DFT results

Q: What does hybrid DFT (HSE06) give for a Si dangling bond (backed by three O) with added F near the interface of SiO2 on Si(001) (model 4) (3.8 Å into the amorphous SiO2 from interface 1) (remark: one site in one model; the site was built around H, so may be tight; a lower structure may be missing; not checked against measurements)?
A: The binding energy (positive if bound) relative to interstitial F 6.4 Å into the amorphous SiO2 (Fermi level at the VBM of Si) is 3.59 eV, the binding energy (positive if bound) relative to interstitial F 6.4 Å into the amorphous SiO2 (Fermi level at mid-gap of Si) is 3.59 eV and the binding energy (positive if bound) relative to interstitial F 6.4 Å into the amorphous SiO2 (Fermi level at the CBM of Si) is 3.59 eV.